Calculated properties

Compound, Space group, Functional, Result
Hf4CoAu, P4/mmm, r2SCAN meta-GGA, field gradient Vzz (Au) -20.7 ×10²¹ V/m²; field gradient's asymmetry (Au) 0.00
Ir1 Pd1 Ta1, Cmcm, r2SCAN meta-GGA, field gradient Vzz (Ir) -12.8 ×10²¹ V/m²; field gradient's asymmetry (Ir) 0.98
Ag2 Au1 Ba3 Sr3, P6̄2m, r2SCAN meta-GGA, field gradient Vzz (Au) 2.96 ×10²¹ V/m²; field gradient's asymmetry (Au) 0.00
NdIr4B4, P42/n, r2SCAN meta-GGA, field gradient Vzz (Ir) -11.6 ×10²¹ V/m²; field gradient's asymmetry (Ir) 0.84; quadrupole coupling size (Ir) 228 MHz; highest NQR line (Ir) 127 MHz
Ir1 Mo1 Nb2, P4/mmm, r2SCAN meta-GGA, field gradient Vzz (Ir) 20.3 ×10²¹ V/m²; field gradient's asymmetry (Ir) 0.00; quadrupole coupling size (Ir) 401 MHz; highest NQR line (Ir) 200 MHz
Ba5 Br5 Ir1, C2/m, r2SCAN+rVV10, field gradient Vzz (Ir) 44.4 ×10²¹ V/m²; field gradient's asymmetry (Ir) 0.18; quadrupole coupling size (Ir) 876 MHz; highest NQR line (Ir) 440 MHz
Ga8 Pd2 Pt1, C2/m, r2SCAN meta-GGA, field gradient Vzz (Pt) 4.45 ×10²¹ V/m²; field gradient's asymmetry (Pt) 0.02
Au1 In5 Pd6, Immm, r2SCAN meta-GGA, field gradient Vzz (Au) -2.24 ×10²¹ V/m²; field gradient's asymmetry (Au) 0.05; quadrupole coupling size (Au) 29.7 MHz; highest NQR line (Au) 14.8 MHz
Ga3 Ir1, Cmcm, r2SCAN meta-GGA, field gradient Vzz (Ir) 20.4 ×10²¹ V/m²; field gradient's asymmetry (Ir) 0.59; quadrupole coupling size (Ir) 403 MHz; highest NQR line (Ir) 213 MHz
Ag2 S1 Y6, P2₁/c, r2SCAN meta-GGA, field gradient Vzz (Ag) 10.1 ×10²¹ V/m²; field gradient's asymmetry (Ag) 0.60; field gradient Vzz (S) 0.75 ×10²¹ V/m²; field gradient's asymmetry (S) 0.83; quadrupole coupling size (S) 1.26 MHz; highest NQR line (S) 0.700 MHz
HfZrPt, Pnma, r2SCAN meta-GGA, field gradient Vzz (Pt) 12.2 ×10²¹ V/m²; field gradient's asymmetry (Pt) 0.43
Au2 N1 S1 Sr6, P2₁/c, r2SCAN+rVV10, field gradient Vzz (Au) -14.3 ×10²¹ V/m²; field gradient's asymmetry (Au) 0.76; quadrupole coupling size (Au) 190 MHz; highest NQR line (Au) 104 MHz
Hg1 O6 Pu1 Sc1, P3̄1c, r2SCAN meta-GGA, field gradient Vzz (Hg) 2.23 ×10²¹ V/m²; field gradient's asymmetry (Hg) 0.00; quadrupole coupling size (Hg) 20.9 MHz; highest NQR line (Hg) 10.5 MHz
SrScHfPt2, I-4m2, r2SCAN meta-GGA, field gradient Vzz (Pt) -22.6 ×10²¹ V/m²; field gradient's asymmetry (Pt) 0.24
LaPt3Au2, P6/mmm, r2SCAN meta-GGA, field gradient Vzz (Pt) -22.2 ×10²¹ V/m²; field gradient's asymmetry (Pt) 0.86
RbLuHgTe3, Cmcm, r2SCAN+rVV10, field gradient Vzz (Hg) -12.6 ×10²¹ V/m²; field gradient's asymmetry (Hg) 0.75; quadrupole coupling size (Hg) 118 MHz; highest NQR line (Hg) 64.5 MHz
Au1 Cl6 Hg1 Tl2, C2/m, r2SCAN+rVV10, field gradient Vzz (Hg) -51.1 ×10²¹ V/m²; field gradient's asymmetry (Hg) 0.22; quadrupole coupling size (Hg) 478 MHz; highest NQR line (Hg) 241 MHz
Cu1 Ga1 Pt1, P3m1, r2SCAN meta-GGA, field gradient Vzz (Pt) -7.30 ×10²¹ V/m²; field gradient's asymmetry (Pt) 0.00
Nb4 Pt1 Ta4, I4/mmm, r2SCAN meta-GGA, field gradient Vzz (Ta) 2.64 ×10²¹ V/m²; quadrupole coupling size (Ta) 202 MHz; highest NQR line (Ta) 43.3 MHz
Ca1 Pt1 Sc1, P4/nmm, r2SCAN meta-GGA, field gradient Vzz (Pt) -15.6 ×10²¹ V/m²; field gradient's asymmetry (Pt) 0.00
SrIrZnSn2, P4/nmm, r2SCAN meta-GGA, field gradient Vzz (Ir) -5.87 ×10²¹ V/m²; field gradient's asymmetry (Ir) 0.00
CsLiHgS2, Cmme, r2SCAN+rVV10, field gradient Vzz (Hg) -75.7 ×10²¹ V/m²; field gradient's asymmetry (Hg) 0.17; quadrupole coupling size (Hg) 708 MHz; highest NQR line (Hg) 356 MHz
Au1 Hf1 In1, I4/mmm, r2SCAN meta-GGA, field gradient Vzz (Hf) 17.2 ×10²¹ V/m²; quadrupole coupling size (Hf) 1399 MHz; highest NQR line (Hf) 300 MHz; field gradient Vzz (Au) -15.4 ×10²¹ V/m²; field gradient's asymmetry (Au) 0.00
La2Cu3AuAl4, P-4m2, r2SCAN meta-GGA, field gradient Vzz (Au) -12.2 ×10²¹ V/m²; field gradient's asymmetry (Au) 0.00